| formula | case | theory | remark | mean reaction energy per molecule [eV] | re-adsorption reaction energy of the least strongly bound molecule [eV] |
|---|---|---|---|---|---|
| bare tungsten(110) | full inhibitor layer of acetone (bound by acetone → C3H5O* + ½ H2), 1.48 nm² supercell, coverage of 4.7 molecules/nm² | optB88-vdW//r²SCAN+rVV10 | r2SCAN+rVV10 missed its lab check on layers' densities and losses | -1.48 | -0.90 |
| bare TiN(100) | full inhibitor layer of thiophene (bound by thiophene → C4H3S* + ½ H2), 1.78 nm² cell, 3.9 molecules per nm² | r²SCAN+rVV10 | this method missed its lab check on layers' densities and losses; its electronic state is in doubt; this layer may not form | -0.48 | -0.45 |
| amine-functionalized monoclinic HfO2(001) bearing 3.8 bridging NH2 and 3.8 bridging OH groups per square nanometer | full inhibitor layer of butanethiol (bound by BuSH + NH2* → C4H9S* + NH3), 1.06 nm² supercell, coverage of 3.8 molecules/nm² | rev-vdW-DF2//r²SCAN+rVV10 | r2SCAN+rVV10 missed its lab check on layers' densities and losses; the slab has a lower form | -0.35 | -0.48 |
| bare Mo(110) | full inhibitor layer of ethanol (bound by EtOH → C2H5O* + ½ H2), 1.54 nm² cell, 5.9 molecules per nm² | optB88-vdW//r²SCAN+rVV10 | r2SCAN+rVV10 missed its lab check on layers' densities and losses | -1.66 | -1.03 |
| bare copper(111) | full inhibitor layer of benzenethiol (bound by PhSH → C6H5S* + ½ H2), 1.48 nm² supercell, coverage of 5.4 molecules/nm² | optB88-vdW//r²SCAN+rVV10 | r2SCAN+rVV10 missed its lab check on layers' densities and losses; the full layer is bonded otherwise than a lone molecule | -1.28 | -1.08 |
| a-SiO2 slab with 4.1 surface OH per nm² | full inhibitor layer of benzotriazole (bound by benzotriazole + OH* → C6H4N3* + H2O), 1.45 nm² supercell, coverage of 2.1 molecules/nm² | ωB97M-V//r²SCAN+rVV10 | r2SCAN+rVV10 missed its lab check on layers' densities and losses; one patch of a glass that a learned potential made; the full layer is unfavourable at 200 °C and 100 Pa; the slab has a lower form | 0.28 | 0.35 |
| a-Al2O3 slab with 7.2 surface OH per nm² | full inhibitor layer of chlorotrimethylsilane (bound by SiMe3Cl + H* → SiC3H9* + HCl), 1.11 nm² supercell, coverage of 2.7 molecules/nm² | rev-vdW-DF2//r²SCAN+rVV10 | r2SCAN+rVV10 missed its lab check on layers' densities and losses; one patch of a glass that a learned potential made; the slab has a lower form | -0.29 | -0.22 |
| amorphous MoO3, OH coverage 4.1 nm⁻² (native MoOx model) | full inhibitor layer of (dimethylamino)trimethylsilane (bound by SiMe3(NMe2) + H* → SiC3H9* + C2H7N), 1.46 nm² supercell, coverage of 2.7 molecules/nm² | rev-vdW-DF2//r²SCAN+rVV10 | r2SCAN+rVV10 missed its lab check on layers' densities and losses; one patch of a glass that a learned potential made | -0.84 | -0.69 |
| O-precovered Ru(0001) (θ = 0.25 ML, hcp hollows, 2×2 structure) | full inhibitor layer of (dimethylamino)trimethylsilane (bound by SiMe3(NMe2) → SiC3H9* + C2H6N*), 1.76 nm² supercell, coverage of 1.1 molecules/nm² | rev-vdW-DF2//r²SCAN+rVV10 | r2SCAN+rVV10 missed its lab check on layers' densities and losses | -1.90 | -1.84 |
| amorphous Si3N4, surface groups: 4.3 NH2/nm² + 4.3 NH/nm² | full inhibitor layer of imidazole (bound by imidazole → C3H3N2* + H*, opening a bond of the surface), 1.16 nm² supercell, coverage of 1.7 molecules/nm² | r²SCAN+rVV10 | this method missed its lab check on layers' densities and losses; one more molecule would fit; one patch of a glass that a learned potential made; sensitive to the site; the slab has a lower form; this layer may not form | -1.33 | -1.25 |
| bare Pt(111) | full inhibitor layer of ethanol (bound by EtOH → C2H5O* + ½ H2), 1.67 nm² cell, 4.2 molecules per nm² | RPBE//r²SCAN+rVV10 | r2SCAN+rVV10 missed its lab check on layers' densities and losses | 0.50 | 1.05 |